Calculated properties

Within rev-vdW-DF2//r2SCAN+rVV10, the etch step Cl(g) → Cl (on its neighbour Si), with the surface's Ge-Si (the named bond) parted (the first reaction of Cl• near the Ge-Si dimer bond of (*Si)2(*SiCl)GeCl; Ge in place of the reacting Si atom) on Si(100)-(2×1) surface with every surface dimer terminated by one Cl per atom (lateral cell area of 1.18 nm²) (remark: r2SCAN+rVV10 missed its lab check on barriers; another bond may react more easily; its electronic state is in doubt; semilocal DFT tends to lower or remove radicals' barriers; the etchant has already bound at the start; the path was followed in a higher electronic state; the saddle covers only part of the step; the saddle may be that of another motion) is found to have an E$_{a}$,rev of 0.45 eV.